First-principles data

Formula	System	Functional	Remark	¹⁷O quadrupolar coupling constant CQ [MHz]
monoclinic HfO2	complex of substitutional N on the O site and substitutional Ta on the Hf site, charge +1, spin 1/2, on the O site with 3 Hf at a mean 2.08 Å, about C1 symmetry, nucleus: O with 3 Hf at 2.05 to 2.13 Å, 2.79 Å from the atom with the most spin	PBEsol on HSE06 geometries	this charge is never the stable one; the sign means little, as η is near 1	0.67
alpha-Al2O3	complex of substitutional Ge on the Al site and substitutional Zr on the Al site, charge -1, spin 1/2, about C3 symmetry, nucleus: O with 4 Al at 1.81 to 2.02 Å, 4.2 Å from the atom with the most spin, mean of 3 alike	DD-PBE0 on HSE06 geometries	the sign means little, as η is near 1	2.16